Simulation summary

1. surface reaction CH3CH(CH2)NCHCHNCH(CH3)CH3* → CH3CH(CH3)NCHCHNC(CH2)CH3* + H* on the Ni-terminated δ-Ni2Si(100) surface (axes b < a < c): r²SCAN+rVV10//rev-vdW-DF2 (remark: not checked against measurements) ΔE_rxn (species adsorbed separately) -0.46 eV
2. OH-terminated amorphous SiO2 (4.1 OH nm⁻²), reaction O-H* + B2H6 → O-BH2* + BH3* + H2 (with further changes of bonds), 1.45 nm² supercell: optB88-vdW//r²SCAN+rVV10 (remark: not checked against measurements; one patch of a glass that a learned potential made; other bonds change too; the slab has a lower form) adsorbed-product state energy with respect to the isolated reactants -0.29 eV, net reaction energy with reactants and products at infinite separation -0.16 eV, desorption energy of the gaseous by-product 0.13 eV
3. H–N bond cleavage in adsorbed NH on Mo(321), leaving H* and N*: RPBE//rev-vdW-DF2 (remark: not checked against measurements) ΔE_rxn (species adsorbed separately) -0.29 eV
4. bare cobalt(0001), reaction MoO2Cl2 → MoOCl2* + O* at a full inhibitor layer of (dimethylamino)trimethylsilane (bound by SiMe3(NMe2) → SiC5H14N* + ½ H2; 2.0 per nm²), 1.47 nm² supercell: rev-vdW-DF2//r²SCAN+rVV10 (remark: not checked against measurements) adsorbed-product state energy with respect to the isolated reactants -1.58 eV
5. loss of a C atom from CCC* to give C2* + C* on an Al-terminated θ-CuAl2(001) slab: rev-vdW-DF2 (remark: not checked against measurements; the surface itself rearranges) ΔE_rxn (species adsorbed separately) 0.06 eV
6. SiH3* → SiH2* + H* on Ru(0001): rev-vdW-DF2 (remark: not checked against measurements) ΔE_rxn (species adsorbed separately) -0.15 eV
7. the reaction H2O* + I* → HI* + OH* on Si-terminated IrSi(011) (axes b < a < c): rev-vdW-DF2 (remark: not checked against measurements) ΔE_rxn (species adsorbed separately) 0.48 eV
8. cyclo[CH(O)CHCH2CHCHCH]* + O* → cyclo[CH(O)CHCHCHCHCH]* + OH* on Ir(111): r²SCAN+rVV10//rev-vdW-DF2 (remark: not checked against measurements) ΔE_rxn (species adsorbed separately) -0.09 eV
9. conversion of adsorbed Rh(C2H5)(PF3)2 and adsorbed hydrogen into adsorbed Rh(PF3)2 and adsorbed C2H6 on Rh(111): rev-vdW-DF2 (remark: this method puts whole depositions too far uphill) ΔE_rxn (species adsorbed separately) 0.07 eV
10. the reaction MoO2Cl2* + SiI3* → MoO2Cl* + SiClI3* on Si-terminated tetragonal MoSi2(112): RPBE//rev-vdW-DF2 (remark: this method puts whole depositions too far uphill; the surface itself rearranges; an adsorbate has partly split) ΔE_rxn (species adsorbed separately) -0.78 eV
11. W native oxide, modeled as a-WO3 with 4.1 OH/nm², reaction Ru(acac)2(CO)2 → Ru(acac)(CO)2* + acac* (Ru(acac)2(CO)2 = bis(acetylacetonato)dicarbonylruthenium), 1.46 nm² supercell: HSE06-D3(BJ)//r²SCAN+rVV10 (remark: not checked against measurements; one patch of a glass that a learned potential made) adsorbed-product state energy with respect to the isolated reactants -0.09 eV
12. F–H bond scission of HF* to F* + H* over the Al termination of Al3Ti(110): optB88-vdW//rev-vdW-DF2 (remark: not checked against measurements) ΔE_rxn (species adsorbed separately) -1.47 eV
13. wurtzite CoO(0001) with 5.7 bridging OH per nm² (a model of native cobalt oxide), reaction O-H* + Ru(dmbd)(CO)3 → O-Ru(CO)3(dmbd·H)* (Ru(dmbd)(CO)3 = tricarbonyl(2,3-dimethylbutadiene)ruthenium), 1.40 nm² supercell: optB88-vdW//r²SCAN+rVV10 (remark: not checked against measurements; this method nearly closes the oxide's gap) reaction energy from the separated reactants to the adsorbed products, with the surface annealed -0.84 eV
14. a-Si3N4 with 4.3 NH2/nm² and 4.3 NH/nm², reaction N-H* + Mo(MeCp)(CO)2(NO) → N-Mo(CO)2(NO)* + MeCpH (Mo(MeCp)(CO)2(NO) = dicarbonyl(methylcyclopentadienyl)(nitrosyl)molybdenum) at a full inhibitor layer of acetylacetone (enol) (bound by Hacac + NH2* → C5H7O2* + NH3; 3.4 per nm²), less one molecule per cell,, 1.16 nm² supercell: optB88-vdW//r²SCAN+rVV10 (remark: not checked against measurements; its edge-sharing tetrahedra may be unusually reactive; one patch of a glass that a learned potential made; the slab has a lower form) adsorbed-product state energy with respect to the isolated reactants 0.95 eV
15. bare tungsten(110), reaction HfCp(NMe2)3 → C11H22HfN3* + H* (by C-H scission; HfCp(NMe2)3 = (cyclopentadienyl)tris(dimethylamido)hafnium) at a full inhibitor layer of hexafluoroacetylacetone (enol) (bound by Hhfac → C5HO2F6* + ½ H2; 2.0 per nm²), less one molecule per cell,, 1.48 nm² supercell: rev-vdW-DF2//r²SCAN+rVV10 (remark: not checked against measurements) adsorbed-product state energy with respect to the isolated reactants -2.48 eV
16. H-terminated Si(001)-(2×1) under +3.0% biaxial strain, reaction H* + H* → H2(g) (recombinative desorption) at the two atoms of one dimer (Si-H and Si-H), 2.51 nm² surface cell: HSE06-D3(BJ)//r²SCAN+rVV10 with a ωB97M-V cluster correction (remark: not checked against measurements) net reaction energy to the desorbed, separated products 2.28 eV, E_rxn, adsorbed final state, no desorption 2.22 eV, desorption energy of the gaseous product 0.06 eV